First-principles data

compound; system; functional; remark; result
a free-standing (100) film of 6 cation layers cut from polar orthorhombic (Pca21) Hf0.5Zr0.5O2; polar axis c, Hf and Zr in alternate planes, 1×2 cell, bare, doped with 2 La for Hf and 1 O vacancy per 51 Å² cell, dopants in the second cation layer at the face with the lower vacuum level before doping; LDA on r2SCAN+rVV10 geometries; not checked against measurements; "solution energy (taking up hexagonal La2O3 and giving off monoclinic HfO2) 0.575 eV per La; change on doping in the vacuum-level step (face with the higher vacuum level before doping minus face with the lower vacuum level before doping) 0.82 eV"
free-standing (-111) slab of monoclinic (P21/c) HfO₂ with 6 cation layers; bare, doped with 1 La for Hf and 1 interstitial H per 44 Å² cell, dopants in the second cation layer; r2SCAN+rVV10; not checked against measurements; "solution energy (taking up hexagonal La2O3 and H2O and giving off monoclinic HfO2) 0.894 eV per La; change on doping in the vacuum-level step (face near the dopants minus far face) 0.66 eV"